DFT results

Task: estimate the PBEsol result for hexagonal Cu$_{9}$Ni (#187) (+1% uniaxial strain along [11-20]) (remark: doubtful).
Answer: energy relative to the unstrained structure 0.695 meV per atom

Task: estimate the MACE-MPA-0+D3(BJ) (machine-learned potential) result for orthorhombic HfMg$_{4}$S$_{8}$Ti (#17).
Answer: atomic volume 20.3 A^3/atom

Task: estimate the SevenNet-l3i5 (machine-learned potential) result for trigonal Bi$_{2}$Cd$_{2}$Te$_{5}$ (#164) (remark: doubtful: it includes the strain energy of another functional's geometry).
Answer: formation enthalpy -0.23 eV/atom

Task: estimate the rigid-ion Morse (force field) result for a sheet of NiO (+1.6% uniaxial strain in its plane, at right angles to a shortest lattice vector, other dimensions held).
Answer: energy relative to the unstrained structure 4.114 meV per atom and uniaxial stress as force per unit width (positive for tension) 2.015 N/m

Task: estimate the PBEsol result for a sheet of HfTaSn2S8.
Answer: electronic DOS in a window of about ±0.2 eV centered on the Fermi energy 0.140 states/eV per atom

Task: estimate the EAM (force field) result for CsCl-type iron monoaluminide (+2% uniaxial strain along [001]).
Answer: energy relative to the unstrained structure 0.598 meV per atom and uniaxial stress (tension positive) 0.565 GPa

Task: estimate the SevenNet-l3i5 (machine-learned potential) result for Hf2GeSiO8 (Pmmm).
Answer: G$_{Hill}$ 117.0 GPa, Young's modulus (Voigt–Reuss–Hill average) 299.9 GPa, VRH Poisson's ratio 0.281, longitudinal sound velocity v$_{l}$ (polycrystalline) 7.152 km s⁻¹, isotropic aggregate V$_{S}$ 3.946 km s⁻¹ and θ$_{D}$ from elastic constants 592.6 K

Task: estimate the Stillinger-Weber (force field) result for trigonal Cd$_{4}$Hg$_{2}$Se$_{3}$Te$_{3}$ (#156).
Answer: lowest optical phonon frequency at Γ (imaginary shown as negative) 24.60 cm-1

Task: estimate the SevenNet-l3i5 (machine-learned potential) result for tetragonal BrFLi (#139) (remark: doubtful: it relaxed to a cell whose proportions differ from the given one's by over 8%).
Answer: formation enthalpy -1.76 eV/atom

Q: What does PET-OMat-S (machine-learned potential) give for hexagonal MnN$_{2}$Ta (#187) (remark: not the ground state)?
A: The atomic volume is 10.1 A^3/atom.

Task: estimate the MACE-MPA-0 (machine-learned potential) result for orthorhombic Ag$_{3}$Pd$_{3}$Sn$_{2}$ (#25).
Answer: atomic volume 17.8 A^3/atom

Q: What does rev-vdW-DF2 give for Pb4SSe2Te (Pm)?
A: The density is 7.834 g cm⁻³, the average nearest-neighbor distance ⟨d$_{NN}$⟩ is 2.972 Å, the a is 4.415 Å, the unit-cell parameter b is 4.387 Å, the unit cell dimension c is 12.55 Å and the β angle of the conventional unit cell is 90.36 degrees.

Task: estimate the PBEsol result for IrCoSi2 (P21) (-1.2% uniaxial strain along [001]).
Answer: energy relative to the unstrained structure 1.070 meV per atom and uniaxial stress (tension positive) -2.348 GPa

Task: estimate the WC result for cubic FeRu$_{2}$V (#225).
Answer: electronic DOS in a window of about ±0.2 eV centered on the Fermi energy 0.979 states/eV per atom, average v$_{F}$ 3.078 10⁵ m/s, DOS spin polarization near E$_{F}$ -8.22 % and maximum local spin moment 2.892 μB

Task: estimate the PET-OMat-S (machine-learned potential) result for Ru6GeSi (R-3m).
Answer: formation enthalpy 0.08 eV/atom

Task: estimate the r2SCAN result for tetragonal CdPbSe$_{3}$Sn (#107).
Answer: electronic DOS in a window of about ±0.2 eV centered on the Fermi energy 0.047 states/eV per atom